First-principles data

Compound & Symmetry & Functional & Result \\
\hline
orthorhombic NbVAl & Pnma, #62 & r2SCAN meta-GGA & electron occupation of the 4d subshell per niobium atom 4.4; centre of gravity of the occupied Nb 4d states with respect to the Fermi energy -2.22 eV; electron occupation of the 3d subshell per vanadium atom 3.9; centre of gravity of the occupied V 3d states with respect to the Fermi energy -1.77 eV; electron occupation of the 3p subshell per aluminum atom 2.4; centre of gravity of the occupied Al 3p states with respect to the Fermi energy -2.80 eV \\
Mn3CoAs4 & P2/m & r2SCAN meta-GGA & electron occupation of the 4p subshell per arsenic atom 3.9; centre of gravity of the occupied As 4p states with respect to the Fermi energy -3.75 eV \\
monoclinic La₆Ge₂SiTe₃ & C2/m, #12 & r²SCAN+rVV10 & electron occupation of the 5d subshell per lanthanum atom 2.0; electron occupation of the 4f subshell per lanthanum atom 0.1; centre of gravity of the occupied La 4f states with respect to the Fermi energy -1.17 eV; electron occupation of the 4s subshell per germanium atom 1.4; centre of gravity of the occupied Ge 4s states with respect to the Fermi energy -7.05 eV; electron occupation of the 4p subshell per germanium atom 3.2 \\
triclinic La₃Ni₂Rh₄ & P1̄, #2 & r2SCAN meta-GGA & electron occupation of the 4d subshell per rhodium atom 8.3; centre of gravity of the occupied Rh 4d states with respect to the Fermi energy -2.49 eV \\